Calculated properties

Calculations on Ag2Cu2Sn [I4mm] with PBEsol (remark: doubtful: it relaxed to a cell whose proportions differ from the given one's by over 8%) yield a lowest optical-branch frequency at the BZ center (negative for an imaginary mode) of 73.47 1/cm.
Calculations on Mg₄Zn₄S₅Se₃ [No. 156] with HSE06 yield a calculated direct band gap of 2.814 eV.